crystal, space group, system, method, remark, result
monoclinic ordered Ge₀.₂₅Si₀.₇₅O₂, "C2/m, monoclinic", "(001) biaxial strain, ε = +1.6%", PET-OMat-S (machine-learned potential), -, total energy per atom referenced to zero strain 6.783 meV atom⁻¹; mean biaxial stress (tension positive) 7.992 GPa
MgSiN2, R3m, +3% biaxial strain in the (0001) plane, GGA-PBE, -, total energy per atom referenced to zero strain 21.49 meV atom⁻¹; mean biaxial stress (tension positive) 9.920 GPa
orthorhombic ZnInAlO₄, "Imma, orthorhombic", shear strain of +1.12% between the [100] and [001] directions, PET-OMAD-S (machine-learned potential), -, total energy per atom referenced to zero strain 0.452 meV atom⁻¹; tangential stress 1.147 GPa
8H-ZnS, P63mc, -0.5% biaxial strain in the (10-10) plane, Stillinger-Weber (force field), -, total energy per atom referenced to zero strain 0.309 meV atom⁻¹; mean biaxial stress (tension positive) -0.515 GPa
orthorhombic HfZrTi₂O₈, "Pmm2, orthorhombic", "+3.6% strain along [001], no Poisson relaxation", GGA-PBEsol, -, total energy per atom referenced to zero strain 10.81 meV atom⁻¹; uniaxial stress (tension positive) 7.462 GPa
TaS₂ (tantalum(IV) sulfide), -, "2D form, biaxial strain ε∥ = +0.8%", CHGNet 0.3.0 (machine-learned potential), -, total energy per atom referenced to zero strain 1.200 meV atom⁻¹; mean normal membrane stress (tension positive) 0.606 N/m
orthorhombic PtNi₃, "Pmmm, orthorhombic", +0.8% strain applied along the [010] axis, MEAM (force field), -, total energy per atom referenced to zero strain 0.326 meV atom⁻¹; uniaxial stress (tension positive) 1.089 GPa
cubic AgTe₃, "Im3̄m, cubic", +0.75% strain applied along the [111] axis, DFT-LDA, -, total energy per atom referenced to zero strain 0.197 meV atom⁻¹; uniaxial stress (tension positive) 0.310 GPa
monoclinic ordered Ge₀.₂₅Si₀.₇₅, "Cm, monoclinic", -1.5% strain applied along the [100] axis, Tersoff (force field), -, total energy per atom referenced to zero strain 2.058 meV atom⁻¹; uniaxial stress (tension positive) -2.115 GPa
cubic Li₂CuSb, "F4̄3m, cubic", "(001) biaxial strain, ε = +1%", GGA-PBEsol, -, total energy per atom referenced to zero strain 0.597 meV atom⁻¹; mean biaxial stress (tension positive) 0.734 GPa
cubic WN₂ (tungsten dinitride), "Fd3̄m, cubic", +4.5% strain applied along the [001] axis, r²SCAN, -, total energy per atom referenced to zero strain 9.946 meV atom⁻¹; uniaxial stress (tension positive) 2.918 GPa
orthorhombic ScNbSn₄, "F222, orthorhombic", "(010) biaxial strain, ε = +3%", PET-OMat-S (machine-learned potential), -, total energy per atom referenced to zero strain 21.78 meV atom⁻¹; mean biaxial stress (tension positive) 4.838 GPa
ZrSSe, -, "2D form, biaxial strain ε∥ = +0.5%", optB86b-vdW, -, total energy per atom referenced to zero strain 0.469 meV atom⁻¹; mean normal membrane stress (tension positive) 0.430 N/m
orthorhombic SiO₂ (silicon dioxide), "C222₁, orthorhombic", "under biaxial strain of -4.5% in the (100) plane, other dimensions fixed", non-SCC DFTB (tight binding), -, total energy per atom referenced to zero strain 18.08 meV atom⁻¹; mean biaxial stress (tension positive) -4.873 GPa
monoclinic ordered Ge₀.₇₅Si₀.₂₅, "Cm, monoclinic", "(001) biaxial strain, ε = +3%", PET-MAD-S 1.6 (machine-learned potential), -, total energy per atom referenced to zero strain 15.54 meV atom⁻¹; mean biaxial stress (tension positive) 3.661 GPa
monoclinic GaPN₂O, "Cm, monoclinic", "(001) biaxial strain, ε = +1.5%", GGA-PBEsol, -, total energy per atom referenced to zero strain 5.146 meV atom⁻¹; mean biaxial stress (tension positive) 4.812 GPa
rhombohedral Cd₂InGa₃O₈, "R3̄m, rhombohedral", "under biaxial strain of +2.4% in the (0001) plane, other dimensions fixed", GGA-PBEsol, -, total energy per atom referenced to zero strain 13.77 meV atom⁻¹; mean biaxial stress (tension positive) 7.633 GPa
monoclinic In₂Al₂As₂SbP, "Pm, monoclinic", "(100) biaxial strain, ε = -1%", PET-OMAD-S+D3(BJ) (machine-learned potential), -, total energy per atom referenced to zero strain 1.275 meV atom⁻¹; mean biaxial stress (tension positive) -0.812 GPa
hexagonal MoRu₄, "P6̄m2, hexagonal", "(0001) biaxial strain, ε = +2%", PET-OMat-S (machine-learned potential), -, total energy per atom referenced to zero strain 17.22 meV atom⁻¹; mean biaxial stress (tension positive) 9.388 GPa
monoclinic In₂Ga₃AlP₆, "Cm, monoclinic", "(100) biaxial strain, ε = +1.6%", PET-MAD-S 1.6 (machine-learned potential), -, total energy per atom referenced to zero strain 5.393 meV atom⁻¹; mean biaxial stress (tension positive) 2.384 GPa
orthorhombic ordered Zr₀.₇₅Ti₀.₂₅O₂, "C222, orthorhombic", "(100) biaxial strain, ε = -1.5%", PBE+U, doubtful: it includes the strain energy of another functional's geometry, total energy per atom referenced to zero strain 8.471 meV atom⁻¹
Ti2TaNbW4, P2/m, +1.5% uniaxial strain along [100], PET-OMat-S (machine-learned potential), -, total energy per atom referenced to zero strain 1.694 meV atom⁻¹; uniaxial stress (tension positive) 2.136 GPa
ZnGeN2, R3m, -2% uniaxial strain along [0001], PET-OMAD-S+D3(BJ) (machine-learned potential), -, total energy per atom referenced to zero strain 4.131 meV atom⁻¹; uniaxial stress (tension positive) -5.755 GPa
rhombohedral Cs₂In₂Br₃F₃, "R3m, rhombohedral", "under biaxial strain of +3.6% in the (0001) plane, other dimensions fixed", PET-OMat-S (machine-learned potential), -, total energy per atom referenced to zero strain 7.405 meV atom⁻¹; mean biaxial stress (tension positive) 0.940 GPa